Compound; Symmetry; Case; Method; Remark; Conduction-band effective mass [m0]
Sb4Ta2O11; P-1, triclinic; -; mBJ; doubtful; 1.09
Ca2BiTaO6; Fm-3m; -; DFT-HSE06; -; 0.58
AsSeI; C2/m, monoclinic; -; rVV10; -; 0.24
BeHg3S4 (beryllium mercury sulfide); P-43m, cubic; under biaxial strain of +2.4% in the (001) plane; vdW-DF3-opt1; doubtful: the gap is so narrow that the bands may be inverted; 0.06